At the r2SCAN+rVV10 level, Pm-3m TiRe(110) on Pnma NiGe(101) shows an interface separation energy of 4.03 J m⁻², a minimum distance across the interface d$_{min}$ of 2.46 Å and a Φ(film) − Φ(substrate) of -0.215 eV.